First-principles data

| Crystal | Space group | Method | Relative energy E_rel (reference: Pmn21 structure) [meV per atom] |
|---|---|---|---|
| HGaO2 | Pnnm | GGA-PBEsol | 4.78 |
| MgZnO2 | P3m1 | GGA-PBE | 0.28 |